clean β-Si₃N₄ (0001) surface after reconstruction, recoil ejection of Si from the surface, kick 25° from the outward normal at a random open azimuth to the Si atom, which has 3 Si-N bonds to the surface and lies 0.66 Å below the highest atom, 1.50 nm² cell at 0 K, one trajectory after a recoil of 19.74 eV, the departing fragment being the kicked atoms with any ligands that hung on them, less any that have broken away | r2SCAN molecular dynamics | sum of the atomic-sphere magnetic moments of the departing fragment at 44.63 fs 0.31 μ_B | sum of the atomic-sphere magnetic moments of the departing fragment at 58.71 fs 0.06 μ_B | sum of the atomic-sphere magnetic moments of the departing fragment at 76.83 fs 0.01 μ_B | sum of the atomic-sphere magnetic moments of the departing fragment at 93.91 fs 0.21 μ_B
fluorinated monoclinic HfO2(001), with 7.6 bridging F per nm², then modified (O replaced by 2 F: 5.7 per nm²), recoil ejection of HfF from the surface, kick along the outward normal to the group HfF as a whole, which has 2 Hf-O and 5 Hf-F bonds to the surface and whose Hf lies 1.61 Å below the highest atom, 1.06 nm² cell at 0 K, one trajectory after a recoil of 7.658 eV, the departing fragment being the kicked atoms with any ligands that hung on them, less any that have broken away | r2SCAN molecular dynamics (remark: may be off, as the trajectory didn't conserve energy well) | sum of the atomic-sphere magnetic moments of the departing fragment at 242.04 fs 0.00 μ_B | sum of the atomic-sphere magnetic moments of the departing fragment at 308.03 fs 0.00 μ_B
(2×1)-reconstructed Si(100) surface with one H per dimer atom, of which 1.7 per nm² are then replaced with I, recoil ejection of SiI from the surface, kick along the outward normal to the group SiI as a whole, which has 3 Si-Si bonds to the surface and whose Si lies 2.28 Å below the highest atom, 1.18 nm² cell at 0 K, one trajectory after a recoil of 31.24 eV, the departing fragment being the kicked atoms with any ligands that hung on them, less any that have broken away | r2SCAN molecular dynamics | sum of the atomic-sphere magnetic moments of the departing fragment at 8.52 fs 0.00 μ_B | sum of the atomic-sphere magnetic moments of the departing fragment at 17.23 fs 0.00 μ_B | sum of the atomic-sphere magnetic moments of the departing fragment at 26.05 fs 0.00 μ_B | sum of the atomic-sphere magnetic moments of the departing fragment at 34.98 fs 0.00 μ_B | sum of the atomic-sphere magnetic moments of the departing fragment at 44.05 fs 0.00 μ_B | sum of the atomic-sphere magnetic moments of the departing fragment at 53.26 fs 0.00 μ_B
initially bare Al(100), then modified (added Cl: 18.9 per nm²), recoil ejection of AlCl2 from the surface, kick along the outward normal to the group AlCl2 as a whole, which has 2 Al-Cl bonds to the surface and whose Al lies 1.30 Å below the highest atom, 1.27 nm² cell at 0 K, one trajectory after a recoil of 2.353 eV, the departing fragment being the kicked atoms with any ligands that hung on them, less any that have broken away | r2SCAN molecular dynamics (remark: may be off, as the trajectory didn't conserve energy well) | sum of the atomic-sphere magnetic moments of the departing fragment at 27.34 fs 0.00 μ_B | sum of the atomic-sphere magnetic moments of the departing fragment at 58.51 fs 0.00 μ_B | sum of the atomic-sphere magnetic moments of the departing fragment at 105.25 fs 0.00 μ_B | sum of the atomic-sphere magnetic moments of the departing fragment at 362.38 fs 0.00 μ_B | sum of the atomic-sphere magnetic moments of the departing fragment at 557.17 fs 0.00 μ_B | sum of the atomic-sphere magnetic moments of the departing fragment at 716.89 fs 0.00 μ_B
monoclinic ZrO₂(001) fluorinated with 7.5 bridging F/nm², recoil ejection of ZrF2 from the surface, kick along the outward normal to the group ZrF2 as a whole with ligands that it shared with its neighbours, which has 4 Zr-O and 2 F-Zr bonds to the surface and whose Zr lies 1.14 Å below the highest atom, 1.07 nm² cell at 0 K, one trajectory after a recoil of 13.88 eV, the departing fragment being the kicked atoms with any ligands that hung on them, less any that have broken away | r2SCAN molecular dynamics | sum of the atomic-sphere magnetic moments of the departing fragment at 13.13 fs 0.00 μ_B | sum of the atomic-sphere magnetic moments of the departing fragment at 24.28 fs 0.00 μ_B | sum of the atomic-sphere magnetic moments of the departing fragment at 39.28 fs 0.00 μ_B | sum of the atomic-sphere magnetic moments of the departing fragment at 56.26 fs 0.00 μ_B | sum of the atomic-sphere magnetic moments of the departing fragment at 76.46 fs 0.00 μ_B | sum of the atomic-sphere magnetic moments of the departing fragment at 102.79 fs 0.00 μ_B
α-quartz SiO2(10-10) with 7.6 vicinal silanols per nm², recoil ejection of Si(OH) from the surface, kick along the outward normal to the group Si(OH) as a whole, which has 3 Si-O bonds to the surface and whose Si lies 1.35 Å below the highest atom, 1.31 nm² cell at 0 K, one trajectory after a recoil of 26.13 eV, the departing fragment being the kicked atoms with any ligands that hung on them, less any that have broken away | r2SCAN molecular dynamics | sum of the atomic-sphere magnetic moments of the departing fragment at 60.38 fs 0.48 μ_B | sum of the atomic-sphere magnetic moments of the departing fragment at 92.8 fs 0.41 μ_B | sum of the atomic-sphere magnetic moments of the departing fragment at 125.58 fs 0.28 μ_B | sum of the atomic-sphere magnetic moments of the departing fragment at 152.47 fs 0.41 μ_B
(111) surface of copper, initially bare, with 27.3 hydrogen atoms added per square nanometer, recoil ejection of Cu from the surface, kick along the outward normal to the Cu atom, which has 9 Cu-Cu and 4 Cu-H bonds to the surface and lies 0.98 Å below the highest atom, 0.66 nm² cell at 0 K, one trajectory after a recoil of 6.027 eV, the departing fragment being the kicked atoms with any ligands that hung on them, less any that have broken away | r2SCAN molecular dynamics (remark: may be off, as the trajectory didn't conserve energy well) | sum of the atomic-sphere magnetic moments of the departing fragment at 13.58 fs 0.00 μ_B | sum of the atomic-sphere magnetic moments of the departing fragment at 24.33 fs 0.00 μ_B | sum of the atomic-sphere magnetic moments of the departing fragment at 37.48 fs 0.00 μ_B | sum of the atomic-sphere magnetic moments of the departing fragment at 50.68 fs 0.00 μ_B | sum of the atomic-sphere magnetic moments of the departing fragment at 66.08 fs 0.00 μ_B | sum of the atomic-sphere magnetic moments of the departing fragment at 83.69 fs 0.00 μ_B
AlN(0001) terminated by NH₂ on 75 % and NH₃ on 25 % of the top-layer Al atoms, recoil ejection of Al(NH2) from the surface, kick along the outward normal to the group Al(NH2) as a whole, which has 3 Al-N bonds to the surface and whose Al lies 2.42 Å below the highest atom, 1.00 nm² cell at 0 K, one trajectory after a recoil of 13.92 eV, the departing fragment being the kicked atoms with any ligands that hung on them, less any that have broken away | r2SCAN molecular dynamics (remark: may be off, as the trajectory didn't conserve energy well) | sum of the atomic-sphere magnetic moments of the departing fragment at 104.88 fs 0.23 μ_B | sum of the atomic-sphere magnetic moments of the departing fragment at 158.88 fs 0.23 μ_B | sum of the atomic-sphere magnetic moments of the departing fragment at 205.38 fs 0.23 μ_B | sum of the atomic-sphere magnetic moments of the departing fragment at 238.38 fs 0.27 μ_B | sum of the atomic-sphere magnetic moments of the departing fragment at 278.69 fs 0.24 μ_B | sum of the atomic-sphere magnetic moments of the departing fragment at 327.78 fs 0.27 μ_B